Computed values

r2SCAN gives AgVAsO$_6$ in C2/c a mean spins with what they induce (Ag) of 1 μB. r2SCAN+U predicts that BaLaMnSnO$_6$ in Cm has a mean spins with what they induce (Mn) of 4 μB. r2SCAN+U predicts that MnTaO$_4$ in P2/c has a mean spins with what they induce (Mn) of 4 μB. r2SCAN gives CaLa2NbO6 in R-3 a mean spins with what they induce (Nb) of 1 μB. r2SCAN+U predicts that NaFeZr$_2$F$_{11}$ in C2/m has a mean spins with what they induce (Fe) of 4 μB. r2SCAN predicts that MgPdRh2O6 in Cmmm has a mean spins with what they induce (Rh) of 0.82 μB. r2SCAN predicts that MgRhF$_6$ in R-3 has a mean spins with what they induce (Rh) of 1 μB. r2SCAN+rVV10 gives Cs2FeSe2 in Ibam a mean spins with what they induce (Fe) of 4 μB. r2SCAN+rVV10 gives C14H12CuN4O4 in P21/c a mean spins with what they induce (Cu) of 1 μB. r2SCAN predicts that MnZn$_6$ in Fm-3m has a mean spins with what they induce (Mn) of 2.45 μB. r2SCAN gives VS in P6$_3$/mmc (remark: With all its spins parallel, the crystal lies 622 meV per spin above this order in r2SCAN, which is far more than in the model. So its spins don't follow the model, and none of these values can be relied on) a mean spins with what they induce (V) of 2.61 μB. r2SCAN+U predicts that CsGdNiO$_3$ in Cmcm has a mean spins with what they induce (Gd) of 7 μB and a mean spins with what they induce (Ni) of 2 μB. r2SCAN+U predicts that NiScAlO$_4$ in Imma has a mean spins with what they induce (Ni) of 2 μB. r2SCAN gives Ca$_2$CoVO$_6$ in P2$_1$/m a mean spins with what they induce (Co) of 3.71 μB. r2SCAN+U gives MnMoF$_6$ in P-1 a mean spins with what they induce (Mn) of 5 μB and a mean spins with what they induce (Mo) of 2 μB. r2SCAN gives CaMg$_6$NiO$_8$ in P4/mmm a mean spins with what they induce (Ni) of 1.86 μB.